DFT results

Within r2SCAN, Ba2PbCeO6 (space group R-3) is found to have a ΔEf of -2.70 eV atom⁻¹. Within r2SCAN, MgAu2F8 (space group I-4, no. 82) is found to have a ΔEf of -1.85 eV atom⁻¹. Within r2SCAN, MgFe2 (space group P63/mmc, no. 194) is found to have a ΔEf of 0.15 eV atom⁻¹. Li2CdW2O8 (space group P-1, no. 2) was studied in r2SCAN, where its ΔEf equals -2.26 eV atom⁻¹.